Simulation summary

Formula & Symmetry & System & Theory & Result \\
\hline
orthorhombic BaTi$_{2}$O$_{5}$ (BT2) & Pmmn & - & PET-MAD-S 1.6 (machine-learned potential) & B$_{0}$ 57 GPa \\
Y6MoO12 & R-3 & +4.5% shear strain between [11-20] and [1-100] & DFT (r2SCAN) & softest optical mode frequency at q = 0 (negative if unstable) 106.5 cm-1; direction-averaged optical dielectric constant 4.459; direction-averaged n(0) 2.111 \\
As2Se3 & C2/m & -1.5% uniaxial strain along [010] & MACE-MPA-0+D3(BJ) (machine-learned potential) & softest optical mode frequency at q = 0 (negative if unstable) 45.71 cm-1 \\
monoclinic SrZnSb & C2/m & - & DFT (r2SCAN) & volume per atom 29.6 Å3/atom \\
hexagonal BaMgOPo & P6$_{3}$mc & +2% biaxial strain parallel to (0001) & hybrid DFT (HSE06) & softest optical mode frequency at q = 0 (negative if unstable) 35.58 cm-1 \\
tetragonal HfCoPt$_{2}$ & P4/mmm & - & WC & net magnetization 0.21 μB per atom \\
monoclinic Hf$_{3}$Fe$_{2}$CoPt$_{6}$ & C2/m & - & MACE-MPA-0 (machine-learned potential) & volume per atom 15.3 Å3/atom \\
monoclinic La$_{4}$Te$_{3}$SeS$_{3}$ & C2 & - & DFT (PBEsol) & softest optical mode frequency at q = 0 (negative if unstable) -26.88 cm-1; direction-averaged optical dielectric constant 7.859; direction-averaged n(0) 2.804 \\